Calculated properties

## MgAl4 (I4/mmm, tetragonal)
r2SCAN results
remark: doubtful
density of states within about 0.2 eV of the Fermi level: 0.363 states/eV per atom

## InGa3AlP5 (Imm2)
PBE results
hole mass (harmonic mean over directions): 0.234 m_e

## Ge3Si3N8 (P31c)
PBEsol results
electron effective mass: 0.37 m_e

## SiC (P-6m2, hexagonal), +3.6% biaxial strain in the (0001) plane
LDA results
energy relative to the unstrained cell: 70.71 meV/atom
mean in-plane stress, positive in tension: 22.91 GPa